* Cu4Ca2SiGe in P-3m1: GGA-PBEsol c33 96.32 GPa, c44 23.04 GPa, Poisson's ratio from the Hill-averaged bulk and shear moduli 0.258, longitudinal sound velocity vl (polycrystalline) 4.910 km s⁻¹, polycrystalline shear wave velocity 2.805 km s⁻¹, elastic-constant Debye temperature TD 356.2 K
* BaVAs2O8 in C2/m, (100) surface, 4.1 Å film: GGA-PBEsol vacuum work function 6.42 eV